Relaxed structures from a DFT study of these cases:
- an O vacancy with added 2 H near the interface of Al2O3 on Ge(001)
- an O vacancy near the interface of Al2O3 on Ge(001)

They can include metastable forms and reference structures, such as a clean host or a free molecule. Learned potentials proposed many of the starting structures, and made any amorphous part.

A periodic cell (Al52Ge96H6O89), relaxed in r2SCAN:
243
Lattice="11.3521 0 0 0 11.3521 0 0.9681 0.4424 29.8057" pbc="T T T"
O 8.514 8.742 0.072
Ge 5.021 10.564 0.418
Ge 2.058 1.948 0.503
Ge 4.398 4.223 0.468
Ge 7.477 1.41 0.696
Ge 10.585 4.87 0.727
Ge 1.067 6.53 0.812
Ge 7.455 7.437 0.834
Ge 9.873 9.702 0.876
Ge 3.349 0.31 1.88
Ge 5.972 2.928 1.908
Ge 0.288 3.018 1.899
Ge 3.075 5.728 1.944
Ge 5.824 8.791 1.976
Ge 8.843 5.845 2.099
Ge 0.232 8.46 2.069
Ge 8.766 0.05 2.193
Ge 1.749 10.109 3.208
Ge 4.46 7.241 3.325
Ge 10.281 1.54 3.378
Ge 1.754 4.29 3.446
Ge 7.334 4.399 3.365
Ge 4.631 1.588 3.488
Ge 7.329 9.988 3.538
Ge 10.182 7.221 3.62
Ge 0.358 0.119 4.765
Ge 8.797 2.959 4.771
Ge 5.925 5.84 4.774
Ge 3.075 8.668 4.752
Ge 5.977 0.121 4.899
Ge 3.156 2.936 4.889
Ge 0.312 5.732 4.857
Ge 8.763 8.636 4.968
Ge 10.216 4.34 6.239
Ge 1.692 7.226 6.23
Ge 4.512 10.04 6.223
Ge 10.247 10.092 6.246
Ge 1.733 1.502 6.262
Ge 7.413 1.552 6.266
Ge 4.548 4.414 6.25
Ge 7.335 7.189 6.291
Ge 0.286 2.929 7.647
Ge 8.794 5.762 7.645
Ge 8.835 0.142 7.686
Ge 5.967 2.975 7.658
Ge 3.122 5.821 7.665
Ge 0.267 8.627 7.658
Ge 5.92 8.641 7.662
Ge 3.138 11.441 7.668
Ge 4.555 1.521 9.084
Ge 10.242 1.556 9.106
Ge 1.709 4.351 9.072
Ge 7.389 4.377 9.074
Ge 4.522 7.24 9.091
Ge 10.2 7.177 9.08
Ge 1.701 10.044 9.053
Ge 7.367 10.055 9.072
Ge 5.965 5.812 10.449
Ge 3.113 2.91 10.509
Ge 8.806 2.979 10.488
Ge 11.635 5.752 10.504
Ge 3.086 8.648 10.485
Ge 8.754 8.591 10.479
Ge 0.34 11.487 10.469
Ge 5.992 11.492 10.532
Ge 4.577 4.376 11.831
Ge 10.23 10.052 11.771
Ge 7.428 1.596 11.948
Ge 1.696 7.207 11.896
Ge 4.485 10.079 11.893
Ge 1.704 1.496 12.003
Ge 10.226 4.324 11.957
Ge 7.327 7.183 11.951
Ge 3.102 5.704 13.226
Ge 11.568 8.65 13.227
Ge 8.915 11.461 13.229
Ge 5.964 3.034 13.334
Ge 5.83 8.624 13.301
Ge 11.587 2.864 13.44
Ge 8.792 5.752 13.35
Ge 3.187 11.481 13.449
Ge 7.287 10.189 14.476
Ge 1.809 4.255 14.712
Ge 4.483 7.067 14.741
Ge 10.124 7.322 14.693
Ge 1.63 9.956 14.709
Ge 4.523 1.742 14.831
Ge 10.295 1.284 14.939
Ge 7.51 4.287 14.895
Ge 6.449 0.659 15.834
Ge 11.7 5.857 15.79
Ge 2.741 8.237 16.03
Ge 8.515 8.77 15.955
Ge 8.386 2.25 16.132
Ge 6.338 6.13 16.094
Ge 3.662 3.581 16.308
Ge 0.631 11.407 16.385
H 1.639 1.192 16.582
O 7.236 7.655 16.69
O 1.425 7.045 16.822
H 10.981 5.177 16.978
H 6.216 11.372 17.187
O 3.473 9.1 17.339
O 9.035 9.703 17.326
O 2.751 2.605 17.532
O 6.099 3.16 17.634
O 6.086 6.012 17.912
O 8.731 2.326 17.964
O 11.744 10.724 17.987
O 6.191 9.493 18.54
Al 5.64 4.482 18.633
Al 1.08 6.71 18.589
Al 6.614 7.683 18.589
H 5.042 1.181 18.745
Al 4.439 9.14 18.724
Al 1.763 3.23 18.755
O 1.857 5.096 18.82
Al 7.084 2.366 18.862
O 11.38 3.089 19.047
Al 8.762 9.473 19.018
O 5.873 1.057 19.217
O 10.798 6.201 19.334
O 1.502 8.211 19.315
O 8.215 7.772 19.35
Al 11.929 9.687 19.372
Al 9.842 2.202 19.547
O 4.953 7.688 19.585
O 10.304 9.102 19.828
O 4.46 4.706 19.862
O 4.257 10.441 19.887
O 6.803 3.874 19.984
O 7.92 10.621 20.023
Al 6.127 10.788 19.985
Al 11.099 4.593 20.128
O 8.103 1.809 20.215
O 2.507 3.062 20.352
Al 2.781 4.919 20.395
Al 9.854 7.422 20.352
O 10.261 0.739 20.601
O 9.652 3.752 20.656
O 1.366 10.702 20.715
O 3.016 6.507 21.2
Al 3.075 10.504 21.17
Al 5.638 4.419 21.295
O 1.033 4.985 21.276
Al 4.532 7.512 21.317
Al 8.478 0.346 21.366
Al 8.163 3.18 21.418
Al 11.61 0.435 21.671
O 5.664 6.143 21.703
O 8.783 6.943 21.783
O 11.167 7.363 21.753
O 6.262 11.369 21.809
Al 2.711 2.387 21.968
Al 1.406 6.606 21.955
O 3.52 8.997 22.034
O 3.447 0.672 22.062
O 4.556 3.292 22.132
O 6.278 8.505 22.063
Al 7.092 6.961 22.299
O 0.959 1.887 22.362
O 7.198 4.244 22.427
O 8.585 1.763 22.506
O 8.509 10.365 22.696
Al 4.987 0.595 22.972
Al 10.016 7.085 23.077
Al 6.782 9.851 23.094
O 11.275 10.882 23.169
O 2.57 3.237 23.576
O 1.706 6.689 23.62
Al 3.875 9.091 23.787
O 5.15 10.39 23.829
Al 4.296 3.433 23.894
O 7.43 6.446 23.965
Al 9.763 10.258 24.004
Al 0.867 2.677 24.093
Al 8.813 1.861 24.214
Al 7.111 4.591 24.177
O 10.363 5.771 24.243
O 9.979 8.449 24.182
O 4.882 1.788 24.281
O 10.265 2.878 24.406
O 4.468 7.602 24.356
O 7.361 2.777 24.641
O 5.297 4.783 24.555
O 2.594 10.022 24.647
Al 1.046 10.911 24.582
Al 12.106 5.911 24.748
O 7.146 9.113 24.829
O 9.018 11.615 24.977
O 1.295 1.225 25.091
O 0.825 4.225 25.205
Al 9.928 4.374 25.409
Al 4.891 6.358 25.448
Al 7.655 7.472 25.39
O 11.193 10.061 25.582
O 8.153 4.721 25.73
Al 5.182 1.447 26.04
Al 10.711 8.25 25.956
O 12.003 6.971 26.158
O 6.586 11.723 26.179
Al 6.436 9.968 26.276
Al 7.292 3.243 26.398
O 9.049 7.635 26.431
Al 3.245 10.143 26.38
O 3.721 0.575 26.451
O 6.338 6.889 26.468
O 2.753 3.095 26.646
O 3.758 5.878 26.714
Al 8.394 11.695 26.735
Al 2.129 1.436 26.8
O 5.617 2.973 26.812
O 4.884 9.588 26.933
O 8.469 2.147 27.022
Al 0.903 3.826 26.985
O 2.761 8.493 26.955
O 10.437 4.026 27.066
O 1.692 10.952 27.229
Al 2.135 6.824 27.278
O 7.931 9.961 27.318
Al 11.264 10.569 27.449
O 11.941 2.16 27.531
Al 3.471 4.337 27.606
O 9.991 11.744 27.562
O 10.72 8.903 27.667
Al 10.136 2.264 27.805
O 1.776 5.079 27.871
Al 8.988 8.667 27.972
Al 6.399 6.812 28.278
Al 3.874 8.592 28.437
O 6.235 5.167 28.847
O 7.997 7.448 28.901
H 5.557 10.516 28.868
O 2.631 1.342 28.957
O 2.536 7.324 28.973
Al 2.132 11.026 29.003
O 5.245 7.772 29.062
H 10.966 5.057 29.158
O 11.766 10.797 29.31
O 3.956 3.76 29.352
O 3.303 9.91 29.444
O 9.648 2.576 29.481
O 7.325 0.733 29.662

A periodic cell (Al52Ge96H6O89), relaxed in r2SCAN:
243
Lattice="11.3521 0 0 0 11.3521 0 0.9681 0.4424 29.8057" pbc="T T T"
O 8.519 8.747 0.074
Ge 5.026 10.562 0.427
Ge 2.06 1.954 0.512
Ge 4.399 4.227 0.473
Ge 7.482 1.411 0.696
Ge 10.592 4.867 0.734
Ge 1.072 6.53 0.811
Ge 7.462 7.441 0.831
Ge 9.876 9.705 0.876
Ge 3.355 0.31 1.884
Ge 5.977 2.928 1.908
Ge 0.297 3.021 1.914
Ge 3.079 5.731 1.949
Ge 5.834 8.791 1.983
Ge 8.849 5.846 2.1
Ge 0.24 8.463 2.066
Ge 8.773 0.052 2.196
Ge 1.76 10.106 3.211
Ge 4.472 7.239 3.331
Ge 10.29 1.537 3.385
Ge 7.343 4.396 3.364
Ge 4.642 1.586 3.491
Ge 1.765 4.292 3.457
Ge 7.34 9.987 3.546
Ge 10.194 7.221 3.619
Ge 0.369 0.114 4.769
Ge 8.808 2.957 4.775
Ge 5.938 5.835 4.777
Ge 3.087 8.667 4.757
Ge 5.986 0.12 4.905
Ge 3.17 2.933 4.897
Ge 0.322 5.733 4.863
Ge 8.778 8.633 4.972
Ge 10.229 4.337 6.244
Ge 1.707 7.224 6.237
Ge 4.526 10.035 6.232
Ge 1.748 1.493 6.267
Ge 7.426 1.549 6.272
Ge 4.565 4.41 6.257
Ge 7.354 7.179 6.293
Ge 10.262 10.086 6.252
Ge 0.305 2.924 7.647
Ge 8.849 0.136 7.69
Ge 5.984 2.971 7.667
Ge 3.14 5.817 7.67
Ge 8.809 5.752 7.658
Ge 0.283 8.621 7.667
Ge 5.942 8.632 7.661
Ge 3.149 11.431 7.683
Ge 4.569 1.518 9.09
Ge 10.263 1.549 9.104
Ge 1.729 4.344 9.074
Ge 7.407 4.365 9.093
Ge 4.549 7.233 9.092
Ge 10.22 7.168 9.09
Ge 1.715 10.028 9.073
Ge 7.388 10.041 9.074
Ge 3.129 2.908 10.519
Ge 8.832 2.959 10.499
Ge 11.66 5.742 10.51
Ge 5.982 5.808 10.464
Ge 3.117 8.63 10.497
Ge 8.777 8.582 10.49
Ge 0.346 11.478 10.478
Ge 6.007 11.477 10.523
Ge 4.594 4.37 11.848
Ge 10.248 10.04 11.793
Ge 7.456 1.551 11.939
Ge 1.74 7.176 11.908
Ge 4.508 10.075 11.899
Ge 1.716 1.489 12.004
Ge 10.251 4.317 11.96
Ge 7.349 7.18 11.964
Ge 11.635 8.647 13.214
Ge 6.007 3.005 13.299
Ge 3.136 5.687 13.287
Ge 5.85 8.626 13.312
Ge 8.898 11.408 13.266
Ge 11.59 2.838 13.448
Ge 8.823 5.745 13.353
Ge 3.188 11.467 13.448
Ge 10.186 7.332 14.649
Ge 7.287 10.141 14.566
Ge 1.668 9.944 14.742
Ge 4.58 1.694 14.789
Ge 1.795 4.214 14.757
Ge 4.527 7.092 14.773
Ge 10.274 1.274 14.936
Ge 7.538 4.235 14.859
Ge 11.727 5.875 15.794
Ge 6.457 0.635 15.9
Ge 6.394 6.059 16.03
Ge 8.584 8.697 15.967
Ge 8.376 2.236 16.142
Ge 2.797 8.265 16.111
Ge 3.816 3.632 16.153
Ge 0.594 11.402 16.376
H 1.603 1.199 16.508
O 7.534 7.361 16.634
O 1.454 7.054 16.821
H 10.981 5.234 16.987
O 9.097 9.623 17.342
H 6.151 11.547 17.318
O 3.421 9.12 17.475
O 6.144 3.254 17.566
O 2.988 2.587 17.69
O 5.997 6.014 17.826
O 8.705 2.312 17.957
O 11.73 10.802 18.005
O 6.329 9.274 18.102
H 3.717 2.123 18.154
Al 6.643 7.573 18.52
Al 5.68 4.507 18.642
Al 1.027 6.711 18.572
Al 4.666 9.191 18.651
Al 1.754 3.263 18.777
O 1.865 5.093 18.762
Al 6.988 2.332 18.852
O 11.377 3.093 19.004
Al 8.538 9.468 18.996
O 5.697 1.249 19.233
O 10.751 6.198 19.312
O 1.335 8.212 19.325
O 8.181 7.718 19.366
Al 11.807 9.714 19.372
Al 9.812 2.199 19.514
O 5.065 7.744 19.593
O 4.462 4.717 19.841
O 10.155 9.183 19.839
O 4.388 10.4 19.916
O 6.814 3.909 19.977
O 7.713 10.634 20.036
Al 11.066 4.611 20.112
O 8.093 1.809 20.199
Al 6.002 11.225 20.175
O 2.502 3.086 20.346
Al 9.808 7.464 20.328
Al 2.789 4.961 20.369
O 10.253 0.723 20.567
O 9.652 3.737 20.636
O 1.365 10.71 20.685
O 3.018 6.562 21.138
Al 3.089 10.497 21.117
O 1.035 5.034 21.213
Al 8.504 0.341 21.338
Al 5.633 4.428 21.294
Al 4.562 7.558 21.29
Al 8.151 3.178 21.396
Al 11.61 0.439 21.65
O 5.654 6.154 21.705
O 11.143 7.397 21.72
O 8.763 6.964 21.789
Al 1.399 6.667 21.893
O 3.432 0.673 22.049
Al 2.707 2.403 21.962
O 3.502 9.011 22.026
O 6.232 11.5 21.956
O 4.524 3.327 22.14
O 6.238 8.521 22.121
O 0.946 1.9 22.339
Al 7.073 6.987 22.306
O 7.186 4.233 22.422
O 8.617 1.766 22.482
O 8.491 10.371 22.674
Al 4.909 0.613 23.067
Al 10.011 7.105 23.056
Al 6.755 9.884 23.118
O 11.261 10.894 23.153
O 2.537 3.258 23.564
O 1.684 6.704 23.567
Al 3.843 9.087 23.782
Al 4.259 3.471 23.901
O 5.108 10.393 23.875
O 7.403 6.453 23.97
Al 9.744 10.269 23.984
Al 0.843 2.688 24.078
Al 8.801 1.869 24.193
Al 7.096 4.596 24.168
O 10.355 5.787 24.223
O 9.97 8.463 24.171
O 4.818 1.831 24.331
O 10.256 2.887 24.399
O 4.428 7.61 24.385
O 7.344 2.774 24.633
O 5.283 4.795 24.565
O 2.571 10.029 24.649
Al 1.028 10.92 24.57
Al 12.103 5.929 24.714
O 7.136 9.135 24.838
O 8.999 11.623 24.963
O 1.286 1.236 25.074
O 12.163 4.245 25.194
Al 9.926 4.391 25.395
Al 7.642 7.487 25.386
Al 4.887 6.369 25.46
O 11.18 10.074 25.574
O 8.148 4.723 25.714
Al 10.704 8.261 25.942
Al 5.163 1.473 26.076
O 12.006 6.985 26.132
O 6.566 11.739 26.187
Al 6.417 9.984 26.284
Al 7.289 3.25 26.39
O 9.042 7.646 26.421
Al 3.232 10.151 26.378
O 3.709 0.582 26.468
O 6.333 6.904 26.476
O 2.75 3.107 26.637
O 3.754 5.888 26.726
Al 8.385 11.705 26.725
Al 2.114 1.447 26.783
O 5.621 2.994 26.839
O 8.463 2.155 27.019
Al 0.89 3.843 26.973
O 2.747 8.506 26.962
O 4.87 9.599 26.951
O 10.426 4.038 27.057
O 1.678 10.967 27.225
Al 2.128 6.834 27.272
O 7.921 9.974 27.319
Al 11.254 10.576 27.441
O 11.934 2.175 27.516
Al 3.459 4.346 27.61
O 9.984 11.753 27.55
O 10.714 8.909 27.657
Al 10.129 2.274 27.795
O 1.764 5.089 27.865
Al 8.981 8.677 27.962
Al 6.392 6.826 28.285
Al 3.868 8.607 28.438
O 6.241 5.183 28.863
O 7.995 7.461 28.9
H 5.555 10.513 28.879
O 2.614 1.357 28.969
O 2.535 7.326 28.972
Al 2.122 11.039 28.998
O 5.237 7.785 29.071
H 10.973 5.042 29.168
O 11.757 10.804 29.306
O 3.95 3.77 29.357
O 3.288 9.921 29.449
O 9.65 2.575 29.477
O 7.329 0.731 29.669

A periodic cell (Al52Ge96H6O89, charge +1, net moment 1 μB), relaxed in r2SCAN:
243
Lattice="11.3521 0 0 0 11.3521 0 0.9681 0.4424 29.8057" pbc="T T T"
O 8.515 8.738 0.077
Ge 5.025 10.557 0.415
Ge 2.062 1.946 0.5
Ge 4.401 4.218 0.463
Ge 7.479 1.404 0.695
Ge 10.588 4.862 0.722
Ge 1.069 6.523 0.809
Ge 7.457 7.431 0.833
Ge 9.875 9.697 0.875
Ge 3.353 0.304 1.875
Ge 5.974 2.922 1.904
Ge 0.293 3.014 1.897
Ge 3.08 5.723 1.938
Ge 5.828 8.785 1.974
Ge 8.848 5.837 2.095
Ge 0.236 8.454 2.064
Ge 8.769 0.044 2.191
Ge 1.756 10.1 3.201
Ge 4.466 7.233 3.32
Ge 10.287 1.532 3.372
Ge 1.762 4.285 3.442
Ge 7.34 4.39 3.358
Ge 4.636 1.58 3.483
Ge 7.334 9.98 3.536
Ge 10.188 7.213 3.614
Ge 3.08 8.66 4.745
Ge 0.365 0.109 4.757
Ge 8.804 2.95 4.764
Ge 5.932 5.831 4.766
Ge 5.982 0.114 4.894
Ge 3.163 2.927 4.885
Ge 0.319 5.723 4.85
Ge 8.77 8.627 4.963
Ge 10.224 4.33 6.23
Ge 4.561 4.403 6.245
Ge 1.701 7.217 6.223
Ge 4.519 10.029 6.215
Ge 10.255 10.082 6.239
Ge 1.74 1.49 6.254
Ge 7.422 1.542 6.259
Ge 7.342 7.179 6.283
Ge 0.293 2.915 7.636
Ge 8.805 5.752 7.634
Ge 8.842 0.129 7.678
Ge 5.98 2.964 7.654
Ge 3.13 5.808 7.655
Ge 0.277 8.616 7.651
Ge 5.928 8.63 7.653
Ge 3.148 11.432 7.659
Ge 1.714 10.032 9.042
Ge 4.565 1.509 9.075
Ge 10.252 1.541 9.097
Ge 1.717 4.336 9.058
Ge 7.41 4.365 9.068
Ge 4.535 7.223 9.079
Ge 10.208 7.165 9.071
Ge 7.374 10.042 9.063
Ge 5.982 5.798 10.439
Ge 3.12 2.897 10.497
Ge 8.822 2.962 10.486
Ge 11.645 5.735 10.488
Ge 3.097 8.631 10.47
Ge 8.761 8.579 10.468
Ge 0.346 11.466 10.457
Ge 6.001 11.481 10.522
Ge 4.589 4.358 11.814
Ge 10.236 10.036 11.762
Ge 7.437 1.584 11.939
Ge 1.701 7.193 11.874
Ge 7.343 7.167 11.944
Ge 4.503 10.053 11.877
Ge 1.714 1.479 11.986
Ge 10.247 4.312 11.958
Ge 3.154 5.731 13.202
Ge 11.566 8.616 13.208
Ge 8.93 11.456 13.216
Ge 5.98 3.033 13.326
Ge 8.798 5.729 13.347
Ge 5.854 8.612 13.295
Ge 11.594 2.821 13.441
Ge 3.153 11.416 13.419
Ge 7.33 10.158 14.467
Ge 1.795 4.321 14.647
Ge 10.133 7.294 14.688
Ge 1.609 9.912 14.704
Ge 4.605 1.599 14.756
Ge 4.503 7.076 14.751
Ge 10.288 1.269 14.948
Ge 7.512 4.276 14.903
Ge 11.706 5.862 15.824
Ge 6.505 0.6 15.856
Ge 2.746 8.23 16.038
Ge 8.549 8.751 15.962
Ge 8.387 2.249 16.14
Ge 3.523 3.314 16.138
Ge 6.366 6.139 16.102
Ge 0.605 11.363 16.373
H 1.64 1.125 16.503
O 7.259 7.647 16.687
O 1.43 7.041 16.838
H 11.014 5.132 16.992
H 6.204 11.328 17.198
O 3.469 9.11 17.336
O 9.04 9.706 17.326
O 2.725 2.597 17.538
O 6.021 3.214 17.637
O 6.042 6.045 17.905
O 8.695 2.357 17.964
O 11.742 10.731 17.991
O 6.169 9.503 18.532
Al 1.086 6.72 18.616
Al 6.595 7.705 18.61
H 5.011 1.198 18.749
Al 5.647 4.528 18.679
Al 4.417 9.148 18.738
Al 1.745 3.252 18.77
O 1.87 5.105 18.815
Al 7.048 2.401 18.857
O 11.361 3.109 19.046
Al 8.761 9.483 19.023
O 5.859 1.07 19.188
O 10.797 6.211 19.335
O 8.205 7.785 19.349
O 1.509 8.23 19.315
Al 11.925 9.699 19.385
Al 9.82 2.215 19.56
O 4.942 7.703 19.601
O 10.301 9.108 19.831
O 4.449 4.726 19.882
O 4.243 10.46 19.888
O 6.796 3.906 19.983
O 7.906 10.636 20.009
Al 6.113 10.807 19.981
Al 11.079 4.605 20.142
O 8.074 1.83 20.213
O 2.503 3.067 20.349
Al 2.773 4.928 20.411
Al 9.848 7.431 20.361
O 10.241 0.752 20.596
O 9.638 3.761 20.666
O 1.354 10.717 20.718
O 3.004 6.521 21.206
Al 3.063 10.519 21.178
Al 5.63 4.43 21.32
O 1.028 4.993 21.272
Al 4.523 7.525 21.338
Al 8.44 0.353 21.373
Al 8.158 3.182 21.438
Al 11.589 0.448 21.673
O 5.657 6.155 21.712
O 8.774 6.949 21.782
O 11.158 7.364 21.757
O 6.264 11.398 21.796
Al 2.7 2.393 21.974
Al 1.398 6.613 21.969
O 3.511 9.01 22.036
O 3.442 0.684 22.063
O 4.542 3.3 22.137
O 6.272 8.516 22.063
Al 7.085 6.973 22.307
O 0.945 1.9 22.358
O 7.183 4.246 22.432
O 8.576 1.766 22.51
O 8.496 10.371 22.697
Al 4.987 0.612 22.969
Al 10.004 7.088 23.084
Al 6.777 9.851 23.109
O 11.263 10.89 23.168
O 2.557 3.246 23.576
O 1.702 6.69 23.63
Al 3.87 9.105 23.79
O 5.148 10.404 23.817
Al 4.282 3.441 23.904
O 7.43 6.451 23.968
Al 9.754 10.264 24.008
Al 0.855 2.684 24.098
Al 8.804 1.865 24.223
Al 7.102 4.596 24.187
O 10.355 5.774 24.245
O 9.968 8.454 24.182
O 4.875 1.798 24.283
O 4.468 7.61 24.343
O 10.255 2.884 24.408
O 7.354 2.784 24.647
O 5.288 4.792 24.554
O 2.589 10.029 24.648
Al 1.038 10.915 24.582
Al 12.098 5.914 24.756
O 7.137 9.117 24.834
O 9.008 11.618 24.98
O 1.287 1.23 25.088
O 12.167 4.228 25.21
Al 9.921 4.379 25.416
Al 4.883 6.369 25.446
Al 7.65 7.476 25.396
O 11.185 10.065 25.58
O 8.145 4.727 25.737
Al 5.175 1.452 26.044
Al 10.706 8.255 25.96
O 11.995 6.974 26.164
O 6.579 11.728 26.185
Al 6.431 9.973 26.286
O 3.715 0.577 26.45
Al 7.284 3.249 26.408
O 9.045 7.639 26.434
Al 3.237 10.146 26.383
O 6.329 6.895 26.468
O 2.751 3.097 26.639
O 3.752 5.882 26.71
Al 8.387 11.7 26.741
Al 2.124 1.439 26.796
O 5.606 2.982 26.815
O 4.878 9.59 26.935
O 8.463 2.152 27.028
Al 0.899 3.829 26.99
O 2.757 8.494 26.955
O 10.433 4.029 27.073
O 1.686 10.955 27.228
Al 2.132 6.824 27.279
O 7.926 9.964 27.324
Al 11.258 10.574 27.45
O 11.939 2.163 27.532
Al 3.475 4.336 27.599
O 9.986 11.749 27.564
O 10.716 8.909 27.668
Al 10.134 2.268 27.807
O 1.778 5.078 27.874
Al 8.984 8.67 27.974
Al 6.395 6.814 28.278
Al 3.871 8.595 28.437
O 6.235 5.167 28.844
O 7.994 7.448 28.902
H 5.558 10.508 28.867
O 2.63 1.344 28.956
O 2.534 7.326 28.973
Al 2.129 11.028 29.001
O 5.241 7.773 29.066
H 10.966 5.046 29.156
O 11.763 10.8 29.311
O 3.958 3.757 29.351
O 3.299 9.912 29.446
O 9.651 2.575 29.487
O 7.328 0.727 29.662
